Simulation summary

* hydrogen at a Σ3 (112)[1-10] symmetrical tilt grain boundary in face-centered cubic iridium, interstitial solute, 1.38×10¹⁴ atoms/cm²: LAK + Landauer transport (remark: the same calculation in r2SCAN missed its lab check on pure metals' clean boundaries; may not be converged) specific resistance added to the clean boundary's -0.015 fΩ m², specific resistance 0.589 fΩ m², mean electron reflection probability 53.6 %, Landauer conductance per area 0.9103 ×10¹⁵ S/m²
* third transition state in the aqueous cleavage of the Ge-N bond of GeF3-NHGe(OH)3 (a cluster model of the oxidised surface of a nitride of Ge) by water, 3 further explicit waters, in pure water, associative path; at this point: H transfer: ωB97M-V/SMD//B3LYP-D4 Ge-N Wiberg bond order (bond to the leaving group) 0.67, intrinsic atomic orbital charge on the central Ge 1.84 e, intrinsic atomic orbital charge on the leaving N -0.99 e
* Al₂O₃-on-Al₀.₂₅Ga₀.₇₅N heterostructure with (0001) substrate orientation, O atom (bonded to 4 Al at 1.88 to 2.17 Å; 2.4 Å from the defect's centre; 3.2 Å into the amorphous Al2O3 from the interface at the N face (000-1) of Al0.25Ga0.75N) at an O vacancy (charge 0; 1.7 Å into the amorphous Al2O3 from the interface at the N face (000-1) of Al0.25Ga0.75N) in a stack: r²SCAN ΔSCF on HSE06 geometries (remark: atoms' shifts narrowly missed their lab check; one small model of the interface; the glass has partly ordered; atoms move off their sites; a bond of the stack has broken) core-level O 1s binding-energy shift (relative to the same atom without the defect) 0.72 eV
* TaN (P-62m), Si on Ta's site, the lowest of the inequivalent sites: r2SCAN meta-GGA Bader charge of Si 1.92 e, magnetic moment of Si 0 μB, relaxation volume -3.0 Å³, shortest Si-N distance 1.84 Å